Computed values

A (0 0 1) slab of Na3ScF6 (sodium hexafluoroscandate) (P21/c, no. 14) (12.2 Å thick film) was studied in r2SCAN+D3(BJ), where its E_vac − E_CBM equals 0.64 eV.

A 2D form of ZrBrCl (R3m, no. 160) (number of layers: 2) was studied in BEEF-vdW (remark: doubtful), where its E_vac − E_CBM equals 3.98 eV.

the (0 0 1) RhBiSe surface (P213, no. 198) (12.6 Å thick film) was studied in DFT-PBEsol, where its E_vac − E_CBM equals 4.48 eV.

The (100) surface of Cd5OS4 (I-4m2) (8.1 Å film) was studied in DFT-HSE06 (remark: doubtful: the cells may differ in a second way, such as a distortion that only some of them made, so their differences needn't come from the stated change), where its E_vac − E_CBM equals 4.21 eV.